DFT results

* MnPt (P4/mmm): LDA+SOC density of states within about 0.4 eV of the Fermi level 0.708 states/eV per atom, largest spin moment on one atom 3.438 μB, largest orbital moment on one atom, in size 0.041 μB; vs lab value: ordered moment 4.3 μB (for Mn, neutron diffraction)
* Pb3Si4Ge7 (R3m): r²SCAN+SOC density of states within about 0.4 eV of the Fermi level 0.137 states/eV per atom